crystal; symmetry; case; functional; E_f [eV]
CaGe2Pd2; I4/mmm; V_Pd^{×} center, Pd-rich limit; r2SCAN; 1.49
B2MgNi3; P6422; V_Ni^{×} center, 3d position, fractional coordinates 0.5, 0, 0.5, Ni-rich chemical potential; r2SCAN; 2.14
silicon oxide phosphate; R-3; V_O^{×} center, 18f site at (0.06, 0.21, 0.96), O-rich conditions; r2SCAN; 4.89
GaMo4S8; F-43m; neutral Mo vacancy, Mo-rich; r2SCAN; 2.87
Ba2LaO6Sb; C2/m; V_Sb^{×} center, Sb-rich limit; r2SCAN; 11.56
Mg2PdRh; Fm-3m; V_Rh^{×} center, Rh-rich limit; r2SCAN; 0.93
hexaindium heptasulfide; P21/m; V_In^{×} center, Wyckoff position 2e at (0.47, 0.25, 0.78), In-rich limit; r2SCAN; 0.42
As4Sc5Te; Immm; V_Sc^{×} center, 2a position, fractional coordinates 0, 0, 0, scandium-rich environment; r2SCAN; 2.94